{"compound": "a-InGaZnO4 (cooling rate 270 K/ps)", "system": "Zn atom (bonded to 3 O at 1.88 to 1.94 Å), defect-free, melt-quenched sample 6", "method": "r2SCAN meta-GGA", "remark": "such values missed their lab check; a learned potential made the glass", "⁶⁷Zn NMR quadrupolar coupling parameter C_Q [MHz]": 48.5, "electric field gradient asymmetry parameter": 0.54}